Computed values

Task: estimate the r2SCAN result for Ru4La2Ge3P (P4mm).
Answer: nearest-neighbour Ru–P distance 2.34 Å, nearest-neighbour Ru–Ge distance 2.42 Å, nearest-neighbour La–Ru distance 3.26 Å and nearest-neighbour La–Ge distance 3.29 Å

Q: What does r2SCAN give for AuV4GeN2 (P-6m2)?
A: The nearest-neighbour V–N distance is 2.00 Å, the nearest-neighbour V–Ge distance is 2.65 Å and the nearest-neighbour V–Au distance is 2.81 Å.

Task: estimate the r2SCAN+rVV10 result for Np2Cs2SeS3 (P3m1).
Answer: nearest-neighbour Np–S distance 2.84 Å, nearest-neighbour Np–Se distance 2.94 Å and nearest-neighbour Cs–S distance 3.49 Å

Task: estimate the r2SCAN result for BiGaAu2 (C2/m).
Answer: nearest-neighbour Au–Ga distance 2.64 Å and nearest-neighbour Au–Bi distance 3.00 Å

Q: What does r2SCAN give for Ca2ZnGa3 (Cm)?
A: The nearest-neighbour Zn–Ga distance is 2.57 Å, the nearest-neighbour spacing d(Ga–Ga) is 2.62 Å and the nearest-neighbour Ca–Ga distance is 3.06 Å.

Q: What does r2SCAN give for InCo4CuSe8 (F-43m)?
A: The nearest-neighbour Co–Se distance is 2.39 Å, the nearest-neighbour Cu–Se distance is 2.46 Å and the nearest-neighbour In–Se distance is 2.54 Å.

Task: estimate the r2SCAN result for Au5RuLa8 (I-4).
Answer: nearest-neighbour La–Ru distance 2.77 Å and nearest-neighbour La–Au distance 2.99 Å

Q: What does r2SCAN give for Ac2SeF4 (R-3m)?
A: The nearest-neighbour Ac–F distance is 2.51 Å and the nearest-neighbour Ac–Se distance is 3.30 Å.

Q: What does r2SCAN+rVV10 give for C14H4Br10 (P-1)?
A: The nearest-neighbour C–H distance is 1.09 Å, the nearest-neighbour spacing d(C–C) is 1.40 Å and the nearest-neighbour C–Br distance is 1.88 Å.

Task: estimate the r2SCAN result for AuPdLa6 (I4/mmm).
Answer: nearest-neighbour La–Au distance 3.21 Å, nearest-neighbour La–Pd distance 3.21 Å and nearest-neighbour spacing d(La–La) 3.38 Å

Q: What does r2SCAN give for Co5HfP2 (Immm)?
A: The nearest-neighbour Co–P distance is 2.12 Å and the nearest-neighbour Hf–P distance is 2.75 Å.

Q: What does r2SCAN give for RbBa(CO3)F (P-6m2)?
A: The nearest-neighbour C–O distance is 1.29 Å, the nearest-neighbour Ba–F distance is 2.53 Å and the nearest-neighbour Rb–O distance is 3.16 Å.

Q: What does r2SCAN+rVV10 give for antifluorite K2ReCl6 (Fm-3m)?
A: The nearest-neighbour Re–Cl distance is 2.36 Å and the nearest-neighbour K–Cl distance is 3.44 Å.

Q: What does r2SCAN+rVV10 give for Bi2Mg (Cmcm)?
A: The nearest-neighbour Mg–Bi distance is 3.10 Å.

Task: estimate the r2SCAN+rVV10 result for SnCl2F2 (P-1).
Answer: nearest-neighbour Sn–F distance 2.06 Å and nearest-neighbour Sn–Cl distance 2.29 Å

Q: What does r2SCAN give for Au2CaSrBa (C2/m)?
A: The nearest-neighbour Ca–Au distance is 3.01 Å, the nearest-neighbour Sr–Au distance is 3.20 Å and the nearest-neighbour Ba–Au distance is 3.36 Å.

Task: estimate the r2SCAN+rVV10 result for Pu2PaCs3S6 (C2/m).
Answer: nearest-neighbour Pa–S distance 2.76 Å, nearest-neighbour Pu–S distance 2.85 Å and nearest-neighbour Cs–S distance 3.46 Å

Task: estimate the r2SCAN result for Al3NiY3Ge2 (P-62m).
Answer: nearest-neighbour Ni–Al distance 2.61 Å, nearest-neighbour Al–Ge distance 2.76 Å and nearest-neighbour Y–Ni distance 2.80 Å

Q: What does r2SCAN give for Ni5Sn (C2/m)?
A: The nearest-neighbour spacing d(Ni–Ni) is 2.43 Å and the nearest-neighbour Ni–Sn distance is 2.56 Å.

Task: estimate the r2SCAN result for VNp3Li4Se8 (R-3m).
Answer: nearest-neighbour V–Se distance 2.75 Å, nearest-neighbour Li–Se distance 2.80 Å and nearest-neighbour Np–Se distance 2.88 Å

Task: estimate the r2SCAN+rVV10 result for Bi2Au6Ba (Immm).
Answer: nearest-neighbour spacing d(Au–Au) 2.69 Å, nearest-neighbour Au–Bi distance 2.84 Å and nearest-neighbour Ba–Au distance 3.17 Å

Q: What does r2SCAN give for InCaCsO3 (Cmcm)?
A: The nearest-neighbour In–O distance is 2.04 Å, the nearest-neighbour Ca–O distance is 2.19 Å and the nearest-neighbour Cs–O distance is 3.02 Å.

Task: estimate the r2SCAN result for Ca2MgAg3 (P63/mmc).
Answer: nearest-neighbour Mg–Ag distance 2.85 Å and nearest-neighbour Ca–Ag distance 3.26 Å

Q: What does r2SCAN give for RaEu2PdO5 (P4/mbm)?
A: The nearest-neighbour Pd–O distance is 2.00 Å, the nearest-neighbour Eu–O distance is 2.29 Å and the nearest-neighbour Ra–O distance is 2.97 Å.